DFT results

| Formula | Theory | Remark | Gibbs adsorption energy within the harmonic approximation at 200 °C and 10 Pa [eV] | Gibbs adsorption energy within the harmonic approximation at 300 °C and 10 Pa [eV] | Gibbs adsorption energy within the harmonic approximation at 400 °C and 10 Pa [eV] |
|---|---|---|---|---|---|
| Pt(PF₃)₄ adspecies on the Si-terminated (011) surface of PtSi (cell axes b < a < c) | r²SCAN+rVV10//rev-vdW-DF2 | the same calculation in rev-vdW-DF2 missed its lab check on binding energies | 0.69 | 0.96 | 1.22 |